{"compound": "CH2OH adsorbed on the Rh(211) surface", "method": "optB88-vdW//rev-vdW-DF2", "remark": "the same calculation in rev-vdW-DF2 missed its lab check", "formation energy (against CH4(g), H2O(g) and H2(g)) [eV]": 0.54}
{"compound": "bare Ge(100), with buckled dimers (p(2×2))", "system": "Si atom (in H8NSi3; bonded to 3 H and N; Si-N 1.72 Å) of reacted trisilylamine (split into H8NSi3 (on Ge) and H (on Ge)), coverage 0.78 per nm²", "method": "r2SCAN+rVV10", "remark": "other products may be lower", "shortest bond length Si-H [Å]": 1.48, "longest bond length Si-H [Å]": 1.54, "height above the adsorbate-free surface's top heavy atom [Å]": 2.1}
{"compound": "Cl-covered Cu(100) (3.9 Cl atoms per nm² on the terrace)", "system": "etch step *CuCl + *Cl → CuCl2(g) (the Cu is an adatom, and takes Cl from the terrace), in-plane supercell area: 1.01 nm2", "method": "r2SCAN+rVV10", "zero-point correction to the activation barrier [eV]": -0.01}
{"compound": "the reaction cyclo[CCH2CH2CHCHCH2CH2CH]* + O* → cyclo[CCCH2CH2CHCHCH2CH2]* + OH* on Ru(0001)", "method": "r2SCAN+rVV10//rev-vdW-DF2", "remark": "not checked against measurements", "reaction energy (each species adsorbed separately) [eV]": 0.22}
{"compound": "a-InZnO (In:Zn = 1:1)", "system": "Zn atom (bonded to 4 O; 3.97 Å from the defect) at an O vacancy (charge +2; the missing O was bonded to 4 In; nearest metals In at 2.1 Å, In at 2.3 Å, In at 2.3 Å, In at 2.6 Å and Zn at 3.0 Å)", "method": "r2SCAN", "remark": "not checked against measurements; a learned potential made the glass; without the cell's charged background, about 0.2 eV higher per unit of positive charge; with the core hole its sign may differ", "initial-state Zn 1s binding-energy shift (relative to its element's mean in the defect-free film) [eV]": -0.29, "initial-state Zn 1s binding-energy shift (relative to the same atom without the defect) [eV]": -0.26}
{"compound": "α-Al2O3", "system": "Zn_Al defect, energetically preferred configuration in each charge state", "method": "HSEsol", "remark": "not checked against measurements", "relaxation volume (charge -1, Fermi level at the valence band top) [Å³]": 5.4, "relaxation volume (charge -1, Fermi level at the conduction band bottom) [Å³]": -2.6, "slope of the formation energy with tensile biaxial strain in the (001) plane (charge -1, Fermi level at the valence band top) [meV/%]": -240, "slope of the formation energy with tensile strain under uniaxial stress along [100] (charge -1, Fermi level at the valence band top) [meV/%]": -84}
{"compound": "gaseous MoCl5", "system": "10 Pa in N2 carrier gas at 100 Pa", "method": "ωB97M(2)//PBE0-D3(BJ)", "remark": "not checked against measurements; a ground state's spin is unsure", "log10 of the equilibrium fraction of formula units that are monomers (100 °C)": 0.0, "log10 of the equilibrium fraction of formula units that are monomers (200 °C)": 0.0, "log10 of the equilibrium fraction of formula units that are monomers (300 °C)": 0.0, "log10 of the equilibrium fraction of formula units that are monomers (400 °C)": 0.0}
{"compound": "wurtzite GaN alloyed with Li and Ti at 2.08% and 4.17% of the cation sites, respectively", "system": "single-domain, fully relaxed Ga45Ti2LiN48 supercell, one special quasi-random structure", "method": "r2SCAN", "remark": "not checked against measurements", "elastic constant C11 [GPa]": 345, "elastic constant C12 [GPa]": 130, "elastic constant C13 [GPa]": 97, "elastic constant C33 [GPa]": 371, "elastic constant C44 [GPa]": 93}